Formula, Case, Theory, Remark, Bader charge of Al (ground state) [e], "Bader charge of Al (with the core hole, counting its charge) [e]"
amorphous Al2O3 with 7.2 F per nm², surface Al atom (bonded to 2 F and 3 O; 1.5 Å below the surface's top heavy atom), r2SCAN on r2SCAN+rVV10 geometries, "one small patch, and a learned potential made the glass; the surface is metastable, as it has a lower form", 2.52, 2.98